First-principles data

Calculations on TiPtSe2Te2 (Pm) with r²SCAN+rVV10 (remark: doubtful: it includes the strain energy of another functional's geometry) yield a formation energy of -0.70 eV/atom.
With DFT (LDA), we obtain for a neutral As-on-Fe antisite in As2FeAlO6 (R3m) (40-atom cell) a net spin moment of the cell of 15 μB and a largest spin moment on one atom of 4.089 μB.